We ran PBEsol on HSE06 geometries on the Sn(Ga)-Cd(Ga) complex in gallium mononitride (charge +1, spin 1/2, about Cs symmetry, nucleus: Ga with 4 N at 1.92 to 1.98 Å, 5.2 Å from the atom with the most spin, mean of 2 alike) and found that its quadrupole coupling eQVzz/h of ⁶⁹Ga is 12.4 MHz and its net spin on the atom (in its Voronoi cell) is 0.003 electrons.